Simulation summary

tetragonal Mn3BeSi4 (#123) by PBEsol → shear modulus 133 GPa, E 330 GPa
orthorhombic NaYSnTe3 (#44) by r2SCAN+rVV10 → shear modulus 22 GPa, E 55 GPa
LaAlN2 (P3121) by r²SCAN → shear modulus 86 GPa, E 217 GPa
RuBe3AlB (R3m) by r2SCAN+rVV10 → shear modulus 186 GPa, E 432 GPa
hexagonal Ni6Si2B (#189) by PBEsol → shear modulus 85 GPa, E 228 GPa
monoclinic CsNa3Ga4Sb16 (#11) by r2SCAN+rVV10 → shear modulus 17 GPa, E 41 GPa
FeIn (P4/mmm) by r²SCAN → shear modulus 55 GPa, E 140 GPa
orthorhombic BiFeO3 (#33) by r2SCAN+U → shear modulus 43 GPa, E 107 GPa
orthorhombic MgRhB (#62) by r²SCAN → shear modulus 73 GPa, E 189 GPa
orthorhombic Zr3BeB5 (#38) by r²SCAN → shear modulus 214 GPa, E 485 GPa
orthorhombic In2SnTa2O6 (#63) by r2SCAN+rVV10 → shear modulus 33 GPa, E 87 GPa
rhombohedral Cs8AuTl3In8 (#167) by r²SCAN → shear modulus 7 GPa, E 17 GPa
BaSr3Sc2Ga2O10 (P1) by r²SCAN → shear modulus 61 GPa, E 157 GPa
orthorhombic (NO)(BF4) (#62) by r2SCAN+rVV10 → shear modulus 11 GPa, E 30 GPa
triclinic La3NdNi2Ti2O12 (#2) by r²SCAN → shear modulus 79 GPa, E 205 GPa
MgAl2Te4 (I-42m) by r2SCAN+rVV10 → shear modulus 17 GPa, E 43 GPa